At the HSE06 level, tetragonal Cs4Pb4Pd in P42/n shows a theoretical least direct gap of 0.78 eV.

According to HSE06, cubic F6LiRb2Y in Fm-3m has a theoretical band gap of 9.22 eV.

According to the learned potential PET-MAD, at its own relaxed structure and not DFT's, cubic BaO6Pa2 in Fm-3m has a volume in a learned potential, at its own relaxed structure of 17.92 Å³ per atom, a formation energy in a learned potential, at its own relaxed structures of -3.790 eV per atom and an energy above rivals in a learned potential, at its own relaxed structures of 48 meV per atom.

At the r²SCAN+rVV10 level, rhombohedral Ag2I6Tc in R-3 shows a volume of 32.6 Å³ per atom.